First-principles data

Crystal  Method  Remark  Em(Ru_Ir–V_Ir) along [1-10] [eV]  Em(Ru_Ir–V_Ir) along [11-2] [eV]
diffusion of Ru within the plane of the Σ3 (111)/[1-10] symmetric tilt GB of FCC Ir  PBEsol  the same calculation in r2SCAN missed its lab check  2.53  2.53